First-principles data

1. SrHfO3 [P4/mbm]: DFT-PBE (remark: doubtful: it includes the strain energy of another functional's geometry) total-energy difference E − E_Cmcm 7.97 meV/atom